Simulation summary

| Formula | Space group | Theory | Remark | r23 [pm/V] | r51 [pm/V] | r62 [pm/V] | r13 [pm/V] |
|---|---|---|---|---|---|---|---|
| Ba3B6O11(OH)2 | Pc | r2SCAN | signs depend on the cell's orientation | 0.25 | -0.15 | -0.11 | -0.10 |